DFT results

When Co1 Rh1 Ru1 Ta1 (#47) is calculated with DFT (PBEsol), the mean density of states in a window of roughly ±0.2 eV centred on EF is 0.908 states/eV per atom and the avg. Fermi velocity vF is 3.834 10⁵ m/s.